Crystal  Space group  System  Theory  Remark  Electronic DOS in a window of about ±0.4 eV centered on the Fermi energy [states/eV per atom]
rutile IrO$_2$  -  neutral oxygen-site vacancy, periodic cell with 24 atoms  RPBE  -  0.478
ZrN  P63/mmc  P substituting for N, 12.5% P  r2SCAN  -  0.269
CaYPS  Pmmm  neutral S vacancy, under -1.6% of biaxial strain in the (100) plane (on the ordered crystal's own axes), 32-atom cell  PBEsol  doubtful  0.187
Ti$_2$CS  P6$_3$/mmc  -  r2SCAN+rVV10  -  0.305
ordered Hf$_{0.25}$Ti$_{0.75}$Si  Pm  silicon-site arsenic (site 7 of 8), 12.5% As-doped  rev-vdW-DF2  -  0.406
Ti$_2$ZrCN$_2$  P3m1  nitrogen-site boron (next to 6 Ti), 12.5% B-doped  LDA  -  0.316
TaMoS$_2$Se$_2$  P3m1  neutral sulfur-site vacancy (next to 3 Ta), -1.5% biaxial strain in the (0001) plane, 24-atom supercell  PBE+D3(BJ)  doubtful  0.331
Sc$_2$BC$_2$  I4/mmm  -  r2SCAN+rVV10  -  0.343